monoclinic MnMgBi2Se4Br2 (C2/m) by r2SCAN+rVV10 -> sizes of spin moments (with spin-orbit coupling, Mn) 4.33 μB
CoPd2Pt5 (Fmmm) by r2SCAN meta-GGA -> sizes of spin moments (with spin-orbit coupling, Co) 2.32 μB, sizes of spin moments (with spin-orbit coupling, Pd) 0.22 μB, sizes of spin moments (with spin-orbit coupling, Pt) 0.29 μB, net spin moment (with spin-orbit coupling) 4.06 μB per formula unit
monoclinic Pt5Rh (C2/m) by r2SCAN meta-GGA -> sizes of spin moments (with spin-orbit coupling, Rh) 0.82 μB, sizes of spin moments (with spin-orbit coupling, Pt) 0.27 μB, net spin moment (with spin-orbit coupling) 2.12 μB per formula unit
monoclinic TcAc2O6 (P2_1/c) by r2SCAN meta-GGA -> sizes of spin moments (with spin-orbit coupling, Tc) 0.51 μB, net spin moment (with spin-orbit coupling) 1.00 μB per formula unit
MnTeS (R-3m) by r2SCAN+rVV10 -> sizes of spin moments (with spin-orbit coupling, Mn) 3.31 μB, sizes of spin moments (with spin-orbit coupling, Te) 0.20 μB
Cs2Cu2PaS4 (C2/m) by r2SCAN+rVV10 -> sizes of spin moments (with spin-orbit coupling, Pa) 0.64 μB
trigonal PuBiPbO6 (P-31c) by r2SCAN meta-GGA -> sizes of spin moments (with spin-orbit coupling, Pu) 1.10 μB
rhombohedral Fe9NbTa2 (R-3m) by r2SCAN meta-GGA -> sizes of spin moments (with spin-orbit coupling, Ta) 0.51 μB, sizes of spin moments (with spin-orbit coupling, Nb) 0.76 μB, net spin moment (with spin-orbit coupling) 17.74 μB per formula unit
tetragonal Au6CuCr (P4/mmm) by r2SCAN meta-GGA -> sizes of spin moments (with spin-orbit coupling, Cr) 3.85 μB, net spin moment (with spin-orbit coupling) 4.44 μB per formula unit
monoclinic CuIr2Ni (C2/m) by r2SCAN meta-GGA -> sizes of spin moments (with spin-orbit coupling, Ni) 0.77 μB, sizes of spin moments (with spin-orbit coupling, Ir) 0.24 μB, net spin moment (with spin-orbit coupling) 1.24 μB per formula unit
monoclinic MoPu2Ba3O9 (Pc) by r2SCAN+U -> sizes of spin moments (with spin-orbit coupling, Pu) 3.34 μB, sizes of spin moments (with spin-orbit coupling, Mo) 1.08 μB, net spin moment (with spin-orbit coupling) 5.70 μB per formula unit
trigonal CrBiTeO6 (P-31c) by r2SCAN+U -> sizes of spin moments (with spin-orbit coupling, Cr) 2.42 μB
LiReF6 (R-3) by r2SCAN meta-GGA -> sizes of spin moments (with spin-orbit coupling, Re) 0.92 μB, net spin moment (with spin-orbit coupling) 1.94 μB per formula unit
triclinic PdHg2TlF8 (P-1) by r2SCAN meta-GGA -> sizes of spin moments (with spin-orbit coupling, Pd) 0.62 μB
orthorhombic Rh5CoTa2 (Pbam) by r2SCAN meta-GGA -> sizes of spin moments (with spin-orbit coupling, Co) 1.72 μB
orthorhombic PtCo2Rb2S4 (Fmmm) by r2SCAN meta-GGA -> sizes of spin moments (with spin-orbit coupling, Co) 1.11 μB